Simulation summary

[rev-vdW-DF2] Rh(CH₂CHCHCH₂)/Rh(111) adsorption system: d_min(Rh_ads-Rh_surf) = 2.42 angstrom, d_min(C–Rh), adsorbate C to surface Rh = 2.19 angstrom, longest C-C bond length in the adsorbate = 1.47 angstrom, maximum Rh-C bond length within the adsorbate = 2.15 angstrom